Computed values

Calculations on MnPt5 [C2/m] with PBEsol (remark: not the ground state) yield a magnetic moment of 0.69 μB/atom. With r²SCAN, we obtain for MnAgIn$_{2}$SeS$_{3}$ [Cm, #8] a magnetic moment of 0.54 μB/atom. With rVV10, we obtain for a 2D sheet of PtSnV$_{2}$Se$_{8}$ [C2/m, #12] (1L) a magnetic moment of 0.18 μB/atom. Calculations on the Li$_{2}$UN$_{2}$(11-20) surface [P-3m1, #164] (slab thickness = 5.2 Å) with PBEsol yield a magnetic moment of 0.14 μB/atom. With PBEsol, we obtain for CrRu [Pm-3m, #221] a magnetic moment of 0.90 μB/atom. Calculations on the Fe$_{5}$CoPt$_{4}$(110) surface [Pmmm, #47] (slab thickness = 4.3 Å) with vdW-DF2 yield a magnetic moment of 1.83 μB/atom. Calculations on TiVMn$_{2}$S$_{8}$ [P-1, #2] with BEEF-vdW yield a magnetic moment of 0.58 μB/atom. Calculations on MnIr3 [Pm-3m] with r2SCAN+SOC yield a magnetic moment of 0.62 μB/atom. With HSE06, we obtain for the CaNi$_{2}$O$_{5}$(100) surface [Pmmn, #59] (slab thickness = 3.6 Å) a magnetic moment of 0.25 μB/atom. Calculations on the (100) surface of Rb2CrCl4 [I4/mmm] (12.4 Å film) with HSE06 yield a magnetic moment of 0.57 μB/atom. With r2SCAN+rVV10, we obtain for α-Sr2VO4 [I4/mmm] a magnetic moment of 0.14 μB/atom. Calculations on the ThFe$_{2}$Ge$_{2}$(101) surface [I4/mmm, #139] (slab thickness = 11.3 Å) with HSE03 yield a magnetic moment of 1.03 μB/atom. Calculations on ZrNbFeCo$_{3}$ [R3m, #160] with r²SCAN (remark: doubtful) yield a magnetic moment of 0.72 μB/atom. Calculations on the (110) surface of V3Se4 [C2/m] (16.0 Å film) with PBEsol (remark: not the ground state) yield a magnetic moment of 0.39 μB/atom. With PBEsol, we obtain for Fe6NiPt [P4/mmm] a magnetic moment of 2.10 μB/atom. With PBEsol, we obtain for the Ca$_{2}$Fe$_{2}$Ge$_{2}$N(010) surface [C2/m, #12] (slab thickness = 5.9 Å) a magnetic moment of 0.24 μB/atom. Calculations on Mg$_{2}$Er Laves phase with mBEEF yield a magnetic moment of 0.89 μB/atom. Calculations on FeMnPtPd2Ni3 [Pm] with optB86b-vdW yield a magnetic moment of 1.18 μB/atom. Calculations on the Co$_{2}$Ge(100) surface [Pnma, #62] (slab thickness = 9.9 Å) with r2SCAN+rVV10 yield a magnetic moment of 0.96 μB/atom. With BLYP, we obtain for the Pt$_{4}$NiGa(010) surface [Cmmm, #65] (slab thickness = 11.1 Å) a magnetic moment of 0.20 μB/atom. With PBEsol, we obtain for the AgCoF$_{4}$(010) surface [Cmmm, #65] (slab thickness = 14.5 Å) (remark: not the ground state) a magnetic moment of 0.64 μB/atom. Calculations on Mn4Co2SiGe [P-4m2] with r²SCAN (remark: doubtful) yield a magnetic moment of 0.75 μB/atom. Calculations on a 2D sheet of NpO$_{2}$F$_{2}$ [R-3m, #166] (3-layer-thick film) with LDA+U yield a magnetic moment of 0.20 μB/atom. With PBEsol, we obtain for the TiTaMnIr(110) surface [F-43m, #216] (slab thickness = 6.5 Å) (remark: doubtful) a magnetic moment of 0.19 μB/atom. Calculations on a sheet of FeTaTe3 [P21/m] (1 layer) with BEEF-vdW yield a magnetic moment of 0.38 μB/atom. Calculations on the GdGa$_{2}$(11-20) surface [P6/mmm, #191] (slab thickness = 6.3 Å) with PBEsol yield a magnetic moment of 2.41 μB/atom. With LDA, we obtain for a (110)-oriented film of TiFe$_{2}$Rh (about 8 Å thick, with osmium in place of the outermost iron) a magnetic moment of 0.65 μB/atom. Calculations on a (100)-oriented film of Co$_{3}$Pt$_{2}$Ni$_{4}$ (~11 Å thick, indexed on the ordered crystal's axes) with r²SCAN yield a magnetic moment of 1.12 μB/atom. With HISS, we obtain for NpCuPO [P4/nmm, #129] a magnetic moment of 0.75 μB/atom. With r²SCAN, we obtain for Co5BSi2 [I4/mcm] a magnetic moment of 0.65 μB/atom. With HSE06, we obtain for the MnCoSn$_{4}$(100) surface [I422, #97] (slab thickness = 12.9 Å) a magnetic moment of 0.81 μB/atom. With HISS, we obtain for the (110) surface of FeCoPt4Ni4 [P4mm] (5.6 Å film) (remark: doubtful: the cells may be in different spin or electronic states, so their differences needn't come from the stated change) a magnetic moment of 1.13 μB/atom.